Calculated properties

Formula, Space group, Case, Theory, Mean distance to the nearest neighbour [Å], Height between the outermost atoms [Å], Mean spacing of the layers [Å]
r-boron nitride, "R3m, No. 160", "nanosheet, 3 layers", rev-vdW-DF2, 1.450, 6.579, 3.289